the gas-phase dissociative ionization e⁻ + WCp(CO)(NO) → WCp(NO)⁺ + CO + 2 e⁻ was studied in B2GP-PLYP-D3(BJ)//ωB97X-D3(BJ) (remark: not checked against measurements; the double hybrid and the other functionals disagree; a ground state's spin is unsure), where its 0 K thermochemical threshold energy equals 9.89 eV.